Computed values

Calculations on the reaction [O]* + Mo(cht)(CO)3 → [O]Mo(cht)(CO)2* + CO (Mo(cht)(CO)3 = tricarbonyl(cycloheptatriene)molybdenum) at a full inhibitor layer of acetic acid (bound by AcOH → C2H3O* + O* + ½ H2; 3.9 per nm²) on bare Mo(110) (1.54 nm² cell, gas at 10 Pa) with transition-state theory on r²SCAN+rVV10 (remark: not checked against measurements; from a constrained structure, not a true saddle; with estimated vibrations) yield an Arrhenius activation energy of the surface reaction starting from the adsorbed state at 250 °C of 1.07 eV, a log10 of the prefactor of the reaction from the adsorbed state in s⁻¹ at 250 °C of 9.7, a decadic logarithm of the rate coefficient in s⁻¹ for reaction out of the adsorbed state at 250 °C of -0.6 and a log10 of the reaction probability at 250 °C of -12.7.